* amorphous-phase InGaZnO4, O atom (bonded to 1 In, 1 Ga and 1 Zn; 3.03 Å from the defect) at an O vacancy holding two H (charge +2; as one H on metal and a hydroxyl; the missing O was bonded to 1 In, 1 Ga and 1 Zn; nearest metals Zn at 1.9 Å, Ga at 2.0 Å, In at 2.5 Å, Ga at 2.7 Å and Ga at 3.1 Å): r²SCAN (remark: such values missed their lab check; a learned potential made the glass) ¹⁷O quadrupole coupling constant (C_Q) -3.85 MHz, EFG asymmetry parameter η 0.77